Calculated properties

- isolated slab with 6 metal-atom layers built from bulk P21/c Hf0.5Zr0.5O2 in the (100) orientation, alternating Hf/Zr layers, coverage of 3 H2O per 27 Å² surface cell on each side: r²SCAN on r²SCAN+rVV10 geometries (remark: not checked against measurements) E_rel w.r.t. monoclinic P21/c bulk and H2O(g) at 0 K -124.7 meV per cation
- isolated slab with 6 metal-atom layers built from bulk P21/c HfO2 in the (001) orientation, with 3 adsorbed H2O per face in a 26 Å² surface unit cell: one-shot HSE06 on r²SCAN+rVV10 orbitals and geometries (remark: not checked against measurements) E_rel w.r.t. monoclinic P21/c bulk and H2O(g) at 0 K -79.0 meV per cation
- isolated slab with 2 metal-atom layers built from bulk P21/c ZrO2 in the (001) orientation, with 2 adsorbed H2O per face in a 27 Å² surface unit cell: r²SCAN+rVV10 (remark: not checked against measurements) E_rel w.r.t. monoclinic P21/c bulk and H2O(g) at 0 K -52.6 meV per cation